formula, space group, functional, remark, result, measured
orthorhombic SiCO4, No. 65, rev-vdW-DF2, without LO-TO splitting, ω_max(Γ) 976 cm-1, -
ilmenite-type LiNbO3, -, PBE, -, formation energy from the elements -2.6 eV/atom, "LiNbO3 (hexagonal, R3c): formation enthalpy = -1365.2 kJ/mol, or -2.8299 eV/atom (298 K)"